Calculated properties

A-La2O3, H_i, charge -1, D3d symmetry
functional: HSE06 at r2SCAN's lattice
mean distance from H to 6 O neighbours (for the defect's H, 70-site cell, one k-point): 2.555 Å

acetic acid adsorbed on hydroxylated α-Al2O3(0001), with 5.1 terminal OH and 5.1 bridging OH per nm², coverage 0.73 per nm², intact
functional: r2SCAN+rVV10
remark: not checked against measurements; a bond of the surface opens
adsorption energy (negative if bound): -1.54 eV

reaction TiCpCl3* → TiCl3* + (Cp)* on Al-terminated γ-TiAl(110) precovered with 3.7 CH3CH(CH2)CH3 per nm², 1.37 nm² cell
functional: harmonic transition-state theory on RPBE//rev-vdW-DF2
remark: the surface itself rearranges; the layer rearranges into a higher form than its reference, and a lower one may exist; may include a further rebuilding of the surface; no saddle, and the path may rise further; may be too fast, as any rise to the separated fragments isn't counted; the reactant is unbound in this method, so this means little
log10 of the forward rate constant in s⁻¹ (200 °C): -26.0
log10 of the forward rate constant in s⁻¹ (300 °C): -19.4
log10 of the forward rate constant in s⁻¹ (400 °C): -14.7

bare Cu(100), C atom (in CH3In; bonded to 3 H and In) of reacted InMe3 (split into CH3In (on Cu) and 2 × CH3 (on Cu)), coverage 0.99 per nm²
functional: r2SCAN ΔSCF on r2SCAN+rVV10 geometries
remark: not checked against measurements; other products may be lower
initial-state part of the C 1s shift (relative to C bonded to 3 H and In in gaseous InMe3, after adding the adsorbate-free surface's work function): 1.16 eV

amorphous 10:1:1 indium-gallium-zinc oxide, Ga atom (bonded to 5 O; 2.84 Å from the defect) at an O vacancy holding one H (charge +1; as H on metal; the missing O was bonded to 2 Ga and 1 Zn; nearest metals Ga at 1.8 Å, Zn at 1.9 Å, Ga at 2.8 Å, Ga at 3.2 Å and In at 3.5 Å)
functional: LAK on r2SCAN geometries
remark: such values missed their lab check; a learned potential made the glass
quadrupole coupling C_Q of ⁷¹Ga: 23.7 MHz

LuCu2 (Imma), averaged over orientations, single crystal with fully diffuse surfaces
functional: PBEsol + a Boltzmann size-effect model
remark: not checked against measurements; its bulk resistivity comes from a calculation that missed its lab check
square-wire resistivity at 295 K (5 nm wide): 46.4 μΩ cm
square-wire resistivity at 295 K (10 nm wide): 32.3 μΩ cm
square-wire resistivity at 295 K (20 nm wide): 25.2 μΩ cm
square-wire resistivity at 295 K (50 nm wide): 21.1 μΩ cm

zinc-blende ZnS(110) with 1 ML of H2S (one per surface Zn), one-third dissociated into SH and H, band of the bend of SH bonded to Hf and Zn (the 4th highest in wavenumber of 4 such; one mode per cell) at the reacting site after the step S-H* + HfCl4 → S-HfCl3* + HCl, 1.2 nm² cell
functional: r2SCAN+rVV10
remark: the product may have lower forms; less sure, as it couples to atoms that were held
harmonic wavenumber: 374 cm-1

*CH3OH → *CH3O + *H on Rh(211) predosed with chlorine to 5.6 atoms nm⁻², 1.07 nm² cell
functional: rev-vdW-DF2
remark: this method missed its lab check on clean surfaces' barriers; any barrier to entering the layer is left out
energy of the transition state relative to the gas-phase reactant: 0.19 eV

titanium interstitial in amorphous Si4O5N2, Fermi level at mid-gap
functional: r2SCAN+rVV10 on r2SCAN geometries
remark: not checked against measurements; a learned potential made the glass; no lower charge was tried
most stable charge state: 0.00 e

a 5-atom Zn cluster on Al(111), unreacted with the surface
functional: DFT (PBEsol)
remark: the same calculation in r2SCAN+rVV10 missed its lab check; a larger cell may hold a lower, longer shape
energy of the heaped or upright form less the flat-lying form: 0.40 eV

clean monoclinic HfO2(001) surface, surface Hf atom (bonded to 5 O, and to N of the adsorbate; 0.6 Å below the adsorbate-free surface's top heavy atom; one of 2 alike) beside reacted Ta(NMe2)5 (split into C8H24N4Ta (on Hf and O) and C2H6N (on Hf)), coverage 0.95 per nm²
functional: PBEsol ΔSCF on r2SCAN+rVV10 geometries
remark: its lab check passed, but had no case like this; the surface is metastable, as it has a lower form; includes a rearrangement of the slab; its calibration, in a metal, may not carry over; other products may be lower; less sure for a transition metal in a compound
core-level Hf 4f7/2 binding energy (from the vacuum level of the adsorbate-free surface, calibrated to one measured line): 21.31 eV

(2×1)-reconstructed Ge(100) carrying one F on every dimer atom, etch step (*Ge)2GeF2 + F(g) → (*Ge)GeF3 + *Ge• (F• breaking the Ge-Ge back bond; once the site has reacted with 1 F2), 1.28 nm² cell
functional: RPBE//r2SCAN+rVV10
remark: not checked against measurements; its electronic state is in doubt
reaction energy (from the separated reactants to the product): -2.88 eV

O vacancy near the interface of nitrided SiO2 on 4H-SiC(11-20), 0.6 Å into the amorphous SiO2 from interface 1, at a site bonded to 2 Si
functional: TASK
remark: one site in one model; shallow levels aren't counted
stable charge across the gap of 4H-SiC: 0.00 e

wurtzite ZnO (P6_3mc), Ag_Zn-Li_i pair, charge 0, Cs symmetry, atom: the defect's Li, with 3 O, 5 Zn and 1 Ag as neighbours
functional: DFT (r2SCAN)
on-site force constant (stiffest axis, with all other atoms held): 11.7 eV/Å²
on-site force constant (middle axis, with all other atoms held): 5.87 eV/Å²
on-site force constant (softest axis, with all other atoms held): 3.13 eV/Å²

breakup of surface-bound SiBrI3 into surface-bound SiI3 and Br fragments on (021)-oriented, Si-terminated C49 TiSi2 (crystal axes chosen so that a < c < b)
functional: harmonic transition-state theory on RPBE//rev-vdW-DF2
remark: a lower path, on which other bonds change too, may exist; further bonds break past the saddle
log10 of the reaction probability per collision from the gas (300 °C): -12.9

aqueous-phase conversion of [Pt(NO3)(H2O)3]⁺ to [Pt(NO3)(OH)(H2O)2] with release of H⁺, ligand, in any protonation state: nitrate
functional: DLPNO-CCSD(T)/CBS//B3LYP-D4 plus ωB97M-V/SMD solvation with no outer waters and a literature proton hydration energy
remark: the same calculation in ωB97M-V/SMD missed its lab check; the method's mean absolute error on like measurements is 4.4 log units
pKa at 25 °C: -0.2